Calculated properties

According to DFT (PBE), ordered In0.5Ga0.375Al0.125N [No. 6] (+2% biaxial strain in the (001) plane) has a mh* (harmonic average over directions) of 0.202 m_0, an energy relative to the unstrained structure of 7.849 meV per atom and a ⟨σ∥⟩ (tension positive) of 4.645 GPa.

According to DFT (PBEsol), stannic sulfide (SnS2) [No. 122] has a mh* (harmonic average over directions) of 0.557 m_0, a VRH shear modulus G of 7.21 GPa, a modulus of elasticity (Hill average) of 18.09 GPa, an elastic stiffness c11 of 22.69 GPa and an elastic stiffness c12 of 1.01 GPa.

At the PBEsol+D3(BJ)-ATM level, ordered InGa0.5Al0.5S3 [No. 187] shows a mh* (harmonic average over directions) of 0.787 m_0, a VRH shear modulus G of 30.27 GPa, a modulus of elasticity (Hill average) of 81.49 GPa, an elastic stiffness c11 of 122.2 GPa and an elastic stiffness c12 of 89.92 GPa.

According to DFT (PBE), ordered PbHf0.5Zr0.5O3 [No. 123] (remark: doubtful) has a mh* (harmonic average over directions) of 1.764 m_0.

According to RPBE, LuGaYN3 [Imm2] has a mh* (harmonic average over directions) of 0.392 m_0.

According to DFT (PBEsol), Al2GeSiO7 [No. 8] (remark: doubtful) has a mh* (harmonic average over directions) of 1.880 m_0.

At the GFN1-xTB (tight binding) level, GeTi3O8 [P312] (-1.5% uniaxial strain along [0001]) shows a mh* (harmonic average over directions) of 2.301 m_0, an energy relative to the unstrained structure of 1.107 meV per atom and a uniaxial stress (+ tensile, − compressive) of -1.138 GPa.

At the PBEsol+D3 level, kyanite (Al2SiO5) [P-1] (at 1.5 GPa) shows a mh* (harmonic average over directions) of 2.396 m_0.